Computed values

We ran DFT-r2SCAN on a sulfur substitutional on oxygen (S_O) in CaCu3O4 [Cmmm] (doped with 12.5% sulfur) and found that its net spin magnetic moment per cell is 1.994 μB and its highest spin magnetic moment among all atomic sites is 0.566 μB.

We ran DFT-PBEsol on Co4InS8 [F-43m] and found that its lattice parameter along the a axis is 9.631 angstrom, its mass per unit volume is 4.514 g/cm^3, its average nearest-neighbor distance ⟨d_NN⟩ is 2.244 angstrom and its min. internuclear distance is 2.208 angstrom.

When a lead substitutional on tin (Pb_Sn) (site 2 of 3) in LuMn6Sn6 [P6/mmm] (1/18 substitution) is calculated with DFT-r2SCAN, the density of states within about 0.4 eV of the Fermi energy is 0.648 states/eV per atom, the spin polarization near the Fermi level is -42.97 %, the net spin magnetic moment per cell is 62.71 μB and the highest spin magnetic moment among all atomic sites is 3.821 μB.

We ran MACE-MPA-0 (machine-learned potential) on a neutral lithium interstitial defect (Li_i) in AgCuAsO4 [I-4] (supercell size: 28 atoms, reference: pure elements) and found that its formation enthalpy is -2.9 eV.

When zircon-type scandium orthovanadate(110) (t_film = 4.8 Å) is calculated with r²SCAN+D3(BJ)-ATM, the electron affinity χ is 4.9 eV.

We ran DFT-HSE06 on a silver substitutional on indium (Ag_In) (11-fold site) in ZrPtIn5 [P4/mmm] (1/20 substitution) and found that its energy of substitution is -0.5 eV.

When a neutral zinc antisite on the calcium site (Zn_Ca) in Ca2Cu4ZnGe3 [P-4m2] (30-atom host supercell) is calculated with DFT-HSE06, the density of states within about 0.4 eV of the Fermi energy is 0.306 states/eV per atom.

We ran DFT-r2SCAN on La5YIn6(001) [Immm] (t_film = 8.2 Å) and found that its density of states within about 0.2 eV of the Fermi energy is 1.066 states/eV per atom.

When the neutral sulfur vacancy (V_S) (site 1 of 4) in HfSn3S4Se4 [P3m1] (supercell size: 36 atoms, reference: pure elements) is calculated with r²SCAN+D3(BJ), the formation enthalpy is 4.6 eV.

We ran DFT-r2SCAN on Ta6Cu3Pd [Amm2] and found that its mass per unit volume is 14.44 g/cm^3, its average nearest-neighbor distance ⟨d_NN⟩ is 2.712 angstrom, its lattice parameter along the a axis is 4.631 angstrom, its unit-cell parameter b is 4.631 angstrom, its c-axis lattice parameter is 14.83 angstrom and its mean interatomic distance between palladium and its 14 nearest neighbouring atoms is 2.897 angstrom.

When Ti5Ga2Sn [Fmmm] is calculated with HSEsol, the density of states within about 0.4 eV of the Fermi energy is 0.682 states/eV per atom.

When an aluminum substitutional on molybdenum (Al_Mo) in a sheet of NbMoS4 (biaxial strain ε_∥ = +4%, Al doping level 25%) is calculated with GFN1-xTB (tight binding), the density of states within about 0.4 eV of the Fermi energy is 0.874 states/eV per atom.

We ran DFT-HSE06 on YScAuAg(110) [P4mm] (t_film = 7.3 Å) (remark: doubtful: it includes the strain energy of another functional's geometry) and found that its surface formation energy is 1.1 J/m².

When a neutral Ge interstitial in Y2Pt4Ge3Si [P-4m2] (30-atom cell) is calculated with DFT-HSE06, the density of states within about 0.4 eV of the Fermi energy is 0.282 states/eV per atom.

We ran r²SCAN+rVV10 on NbNiB2(001) [Pnma] (t_film = 8.1 Å) and found that its electron work function is 4.8 eV.

We ran r²SCAN+D3(BJ) on zinc gallium sulfide [Cm] and found that its density of states within about 0.4 eV of the Fermi energy is 0.085 states/eV per atom.